Simulation summary

Crystal; Space group; Method; net magnetic moment μ [Bohr magnetons per atom]
Li4SrGe2O7; Cc; r2SCAN; 0.00
orthorhombic stannous chlorophosphate; Ama2, No. 40; r2SCAN; 0.00
BaWO2F4; Cm; r2SCAN; 0.00
SrTc2Si2; I4/mmm; r2SCAN; 0.00
monoclinic CaSnAs2O8; C2/m, No. 12; r2SCAN; 0.00
trigonal In3Ni2; P-3m1, No. 164; r2SCAN; 0.00
tetragonal Be2Cu3H; I-4m2, No. 119; r2SCAN; 0.00
hexagonal SnNaAs; P63mc, No. 186; r²SCAN+rVV10; 0.00
rhombohedral In2Ag3Li3; R3m, No. 160; r2SCAN; 0.00
tetragonal PdRuNa2As2; P4/nmm, No. 129; r2SCAN; 0.00
CuGa2Ge2P5; C2; r2SCAN; 0.00
cubic RhAcH3; Pm-3m, No. 221; r2SCAN; 0.00
tetragonal Sn2InI5; I4/mcm, No. 140; r²SCAN+rVV10; 0.00
PbV2O6; P-31m; r2SCAN; 0.00
TlPb2BiO4; P4mm; HSE06; 0.00
orthorhombic Mo2Ti3Si3C; C2221, No. 20; r2SCAN; 0.00
cubic Ta3GdH8; Pm-3m, No. 221; r2SCAN; 0.00
orthorhombic Os3Re4Zr2; Immm, No. 71; r2SCAN; 0.00
orthorhombic ThBe2Te2Se2; Cccm, No. 66; r2SCAN; 0.00
orthorhombic AlAu; Pnma, No. 62; r²SCAN+rVV10; 0.00
orthorhombic BeNa2Te2; Ibam, No. 72; r²SCAN+rVV10; 0.00
monoclinic Be2KBr3Cl2; C2, No. 5; r²SCAN+rVV10; 0.00
rhombohedral CdZrB2O6; R32, No. 155; r²SCAN+rVV10; 0.00
orthorhombic TaMg2N3; Cmc21, No. 36; r2SCAN; 0.00